Calculated properties

We ran optB88-vdW on Rb₆H₄IBr (space group C2/m) and found that its electron effective mass is 0.45 mₑ. We ran HSE06 on ZnHgCdSe₃ (space group Cm) and found that its electron effective mass is 0.08 mₑ. When Ag₂SbAlTe₄ (space group I4̄) is calculated with r2SCAN+D3(BJ)-ATM, the electron effective mass is 0.54 mₑ. We ran r²SCAN on Mg3Cd2HgS6 (space group P3m1) and found that its electron effective mass is 0.22 mₑ. When Ag2CaSnS4 (space group I-42m) is calculated with PBEsol, the electron effective mass is 0.20 mₑ. We ran LDA on BiRbSTe (space group R3m) and found that its electron effective mass is 0.15 mₑ. When ordered Ge₀.₇₅Si₀.₂₅ (space group P4̄m2) (external pressure of 6 GPa) is calculated with LAK (remark: doubtful), the electron effective mass is 0.26 mₑ. We ran PBEsol on V₃NbO₁₀ (space group Pm) and found that its electron effective mass is 2.54 mₑ.